r2SCAN ΔSCF predicts that Mg on Al's site next to a vacancy of N in wurtzite AlN in P63mc (charge +2, atom: Mg with 3 N at 1.95 to 1.98 Å, part of the defect) (remark: such values missed their lab check, which had only other elements; the frozen core may make Mg's shifts 10 to 20% too large) has a core-level Mg 2p binding-energy shift (relative to Mg on Al's site at charge -1) of 2.28 eV, an initial-state part of the Mg 2p shift (relative to Mg on Al's site at charge -1) of 2.24 eV and a final-state (screening) part of the Mg 2p shift (relative to Mg on Al's site at charge -1) of 0.04 eV.
HSE06 ΔSCF on r2SCAN geometries predicts that the Ga–Mg complex (GaZn–MgZn) in IGZO in P2/m (Ga and Zn ordered in rows, charge +1, atom: Mg with 5 O at 1.96 to 2.20 Å, part of the defect) (remark: such values missed their lab check, which had only other elements; the frozen core may make Mg's shifts 10 to 20% too large) has a core-level Mg 2p binding-energy shift (relative to Mg on Zn's site at charge 0) of 0.37 eV.